DFT results

adsorbate-free Ru(0001) against model SiOCH (methylated a-SiO$_2$, 2.8 Si-bound CH$_3$ and 1.4 OH per square nanometre), initial uptake of (ethylcyclopentadienyl)(pyrrolyl)ruthenium after the inhibitor acetic acid (100 Pa; a full layer wherever it stays), precursor gas at 10 Pa by transition-state theory on optB88-vdW//r2SCAN+rVV10 (no better than guessing on published processes) (remark: r2SCAN+rVV10 missed its lab check on sticking probabilities; first steps on ideal surfaces, not a film's selectivity; one patch of a glass that a learned potential made; the slab may have a lower form; this approach missed its lab check on selectivity; uptake on Ru(0001) is rough; uptake on SiOCH may be too low) => log10 of the uptake rate on Ru(0001) over that on SiOCH (150 °C) -53.1, log10 of the uptake rate on Ru(0001) over that on SiOCH (250 °C) -43.9, log10 of the uptake rate on Ru(0001) over that on SiOCH (350 °C) -37.6